Simulation summary

| crystal | system | functional | calculated band gap of the thin slab before the reaction step, including surface states [eV] | E_HOMO (slab, before reaction, vs. vacuum) [eV] | slab conduction band minimum (CBM) including surface states, relative to vacuum, before reaction [eV] | calculated E_LUMO − E_HOMO of the reacted thin slab (surface states counted, any gas product removed) [eV] | vacuum-referenced energy of the slab's highest occupied state after reaction and desorption of any volatile product [eV] | lowest unoccupied eigenvalue of the reacted slab, referenced to the vacuum level, with no gas-phase products present [eV] |
|---|---|---|---|---|---|---|---|---|
| hydroxylated α-cristobalite SiO2(101) (4.9 OH/nm², single silanols) | etch step (*O)3SiF + HF(g) + H2O(g) → (*O)2SiF2 + *OH + H2O(g) (HF breaking the Si-O back bond, with H2O as the proton's relay; biaxially strained by -2%), supercell cross-section 1.57 nm² | HSE06-D3(BJ)//r²SCAN+rVV10 | 7.83 | -9.21 | -1.37 | 7.57 | -9.04 | -1.46 |